Computed values

We ran DFT-PBEsol on the band of the bend of NH bonded to three Ga (the lower in wavenumber of 2 such; one mode per cell) at the reacting site before the step N-H* + HfCl4 → N-HfCl3* + HCl on saturated GaN(10$\bar{1}$0) with one Ga–NH$_2$ bond per topmost Ga and one N–H bond per topmost N (computational cell 1.0 nm² in area) and found that its harmonic normal-mode frequency is 978 cm-1.
When an O–O defect pair (O$_\text{i}$–O$_\text{i}$) in HZO [Pc, monoclinic] (polar orthorhombic phase, Hf and Zr in alternate (001) planes, charge +2, at a 3-fold site of O, C1 symmetry, local vibrational mode: the highest of 3, mainly a stretch of O-O) is calculated with HSE06 at r2SCAN's lattice (remark: its lab check passed, but had no case like this; the structure may be metastable in r2SCAN), the harmonic vibrational frequency (96-site supercell, single k-point) is 1039 cm-1.
We ran r2SCAN+rVV10 on the band of the symmetric Ru-F stretch of F bonded to two Ru (one mode per cell) at the reacting site after the step WF6 → WF5* + F* on Ru(0001) with 0.25 ML of O in hcp hollows, (2×2) (computational cell 1.0 nm² in area) (remark: such values missed their lab check in r2SCAN+rVV10; the product may have lower forms) and found that its harmonic normal-mode frequency is 417 cm-1.
When the band of the Mo-O stretch of O bonded to Mo (one mode per cell) at the reacting site after the step MoOCl4 → MoOCl3* + Cl* on bare Cu(111) (0.9 nm² cell) is calculated with r2SCAN+rVV10 (remark: such values missed their lab check in r2SCAN+rVV10; the product may have lower forms), the harmonic normal-mode frequency is 1003 cm-1.
We ran PBEsol at r2SCAN's lattice on a H–H defect pair (H$_\text{i}$–H$_\text{i}$) in zinc-blende cadmium telluride (charge 0, D2d symmetry, local vibrational mode: the 3rd highest of 5, mainly a rattling of the whole H2 molecule) and found that its harmonic vibrational frequency (64-site supercell, single k-point) is 404 cm-1.
When a pair made of a Mg substitutional on Si and a vanadium substitutional on Si in 4H-silicon carbide (4H polytype, charge 0, Cs symmetry, local vibrational mode: the 2nd highest of 3, mostly of atoms other than the defect's Mg, in a phonon gap) is calculated with RPBE at r2SCAN's lattice (remark: its lab check passed, but had no case like this), the harmonic vibrational frequency (96-site supercell, single k-point) is 703 cm-1.
We ran r2SCAN+rVV10 on the band of the bend of NH bonded to three Al (the 3rd highest in wavenumber of 3 such; 2 modes per cell) at the reacting site after the step O-H* + MoO2Cl2 → O-MoO2Cl* + HCl on AlN(10-10), with one OH on each top Al and one H on each top N (0.9 nm² cell) (remark: the product may have lower forms) and found that its ω$_{harm}$ (intensity-weighted mean) is 894 cm-1.
We ran DFT-PBEsol on the band of the bend of SiH bonded to Ge and two Si (mixed with the bend of SiH bonded to three Si; 3 modes per cell) beside the reacting site before the step SiH2Cl2(g) → SiHCl2* + H* (at two bonded surface atoms (bare Ge and bare Ge)) on otherwise H-terminated Si(110) (computational cell 1.3 nm² in area) and found that its ω$_{harm}$ (intensity-weighted mean) is 590 cm-1.
We ran r2SCAN+rVV10 on the band of the bend of OH bonded to Hf and Si (one mode per cell) at the reacting site after the step Ge-O-H* + Hf(NMe2)4 → Ge-O-Hf(NMe2)3* + HNMe2 (earlier: GeCl4 binds at O-H and loses Cl as HCl, then H2O replaces the grafted group's Cl with OH, releasing HCl (three times)) on α-cristobalite SiO$_2$(101) slab bearing 4.9 single silanols (≡Si-OH) per square nanometer of surface (computational cell 1.6 nm² in area) (remark: such values missed their lab check in r2SCAN+rVV10; the product may have lower forms) and found that its harmonic normal-mode frequency is 1009 cm-1 and its harmonic frequency ω of the deuterated analog (D for H) is 785 cm-1.
We ran HSE06 at r2SCAN's lattice on a Mg–Ti defect pair (MgSi–TiSi) in β-silicon nitride [P6$_3$/m, hexagonal] (charge -1, C1 symmetry, local vibrational mode: the 3rd highest of 4, mostly of atoms other than the defect's Mg, in a phonon gap) (remark: its lab check passed, but had no case like this) and found that its mode frequency (harmonic) is 791 cm-1.
When a H–H defect pair (H$_\text{i}$–H$_\text{i}$) in cubic yttrium oxide [Ia$\bar{3}$, cubic] (charge 0, C1 symmetry, local vibrational mode: the 2nd highest of 6) is calculated with RPBE at r2SCAN's lattice (remark: the structure may be metastable in r2SCAN), the mode frequency (harmonic) is 1208 cm-1.
When the band of the O-Zn stretch of Zn bonded to two O (mixed with the In-O stretch of O bonded to Ga, In and Zn; one mode per cell) at the reacting site after the step O-H* + O-ZnEt* → (O)2Zn* + C2H6 (earlier: ZnEt2 binds at O-H and loses Et as C2H6) on amorphous InGaZnO4 with 6.9 OH per nm² (1.2 nm² cell) is calculated with DFT-PBEsol (remark: such values missed their lab check in r2SCAN+rVV10; one small patch, and a learned potential made the glass; the product may have lower forms), the harmonic normal-mode frequency is 709 cm-1.
We ran r2SCAN+rVV10 on the band of the antisymmetric W-C stretch of C bonded to O and W (one mode per cell) at the reacting site after the step W(CO)6 → W(CO)5* + CO* on bare Mo(110) (1.1 nm² cell) (remark: such values missed their lab check in r2SCAN+rVV10; the product may have lower forms) and found that its harmonic normal-mode frequency is 414 cm-1.
When a N–vacancy defect pair (NO–VSc) in C-type scandium oxide (charge +4, C1 symmetry, further mode above the host's phonon bands: the only one, largest on an O with 4 Sc as neighbours) is calculated with DFT (r2SCAN), the mode frequency (harmonic) is 732 cm-1.
When the band of the bend of SH bonded to Ge (one mode per cell) at the reacting site after the step S-H* + MoO2Cl2 → S-MoO2Cl* + HCl on Ge(100)-(2×1):H,SH (one of each per dimer, SH at the same end of every dimer in a row) (computational cell 1.3 nm² in area) is calculated with rev-vdW-DF2 (remark: the product may have lower forms), the harmonic normal-mode frequency is 717 cm-1.
When a Re–H defect pair (Re$_\text{W}$–H$_\text{i}$) in 2H-tungsten diselenide (2H polytype, at the measured lattice, charge +1, C2v symmetry, local vibrational mode: the 3rd highest of 3) is calculated with DFT-PBEsol, the harmonic vibrational frequency (72-site supercell, single k-point) is 788 cm-1.
We ran HSE06 at r2SCAN's lattice on a C–Si defect pair (CAl–SiAl) in alpha-alumina (charge +1, C3 symmetry, local vibrational mode: the only one, 2-fold degenerate) (remark: its lab check passed, but had no case like this) and found that its mode frequency (harmonic) is 1156 cm-1.
We ran DFT-PBEsol on Nb on W's site next to interstitial H in 2H-WS2 [P63/mmc] (2H polytype, at the measured lattice, charge 0, C2v symmetry, local vibrational mode: the highest of 5) and found that its mode frequency (harmonic) is 1611 cm-1.
When the band of the antisymmetric deformation of CH3 bonded to Al (2 modes per cell) at the reacting site before the step Cl* + AlMe2* → AlMe2Cl (earlier: AlMe2Cl monomer dissociates at its bond to Cl) on bare (111)-oriented Ir (computational cell 1.0 nm² in area) is calculated with DFT-PBEsol (remark: such values missed their lab check in r2SCAN+rVV10), the ω$_{harm}$ (intensity-weighted mean) is 1365 cm-1.
We ran r2SCAN+rVV10 on the band of the Hf-O stretch of O bonded to Hf and Zr (one mode per cell) at the reacting site after the step O-HfCl3* + H2O → O-HfCl2(OH)* + HCl (earlier: HfCl4 binds at O-H and loses Cl as HCl) on hydroxylated m-ZrO$_2$($\bar{1}$11) with 4.5 bridging OH/nm² (computational cell 1.3 nm² in area) (remark: such values missed their lab check in r2SCAN+rVV10; the product may have lower forms) and found that its harmonic normal-mode frequency is 712 cm-1.
We ran hybrid DFT (HSE06) on a C–Re defect pair (CS–ReMo) in 2H-molybdenum disulfide (2H polytype, at the measured lattice, charge 0, Cs symmetry, local vibrational mode: the highest of 3) and found that its mode frequency (harmonic) is 606 cm-1.
When a H–H defect pair (H$_\text{i}$–H$_\text{i}$) in rhombohedral lanthanum aluminate (charge 0, Ci symmetry, local vibrational mode: the 2nd highest of 5, a hindered rotation of H2, far from harmonic) is calculated with DFT (r2SCAN), the mode frequency (harmonic) is 1787 cm-1 and the harmonic LVM frequency ω after D substitution of both H atoms in the defect is 1264 cm-1.
When the band of the C-H stretch of CH3 bonded to Si (mixed with the antisymmetric C-H stretch of CH3 bonded to N; one mode per cell) at the reacting site after the step SiMe3(NMe2) → SiMe3* + NMe2* on β-Ga$_2$O$_3$(010) with no adsorbed species (computational cell 1.4 nm² in area) is calculated with DFT-PBEsol (remark: such values missed their lab check in r2SCAN+rVV10; the product may have lower forms), the harmonic normal-mode frequency is 2982 cm-1.
We ran HSE06 at r2SCAN's lattice on a native P interstitial (P$_\text{i}$) in zinc-blende indium phosphide (charge +1, Cs symmetry, local vibrational mode: the highest of 7 found about its light atoms) and found that its harmonic vibrational frequency (64-site supercell, single k-point) is 447 cm-1.